Task: estimate the r2SCAN+rVV10 on rev-vdW-DF2 geometries result for an ordered monolayer of the thiol C11H24OS (R-SH → RS* + ½ H2, R = 11-hydroxyundecyl) on (100) face of bare copper (areal density 4.51 nm⁻², 2-molecule supercell) (remark: not checked against measurements; without the metal adatoms that real thiolates bind).
Answer: energy change per molecule on reaction of the gas with the uncoated surface (negative if energy is released) -2.65 eV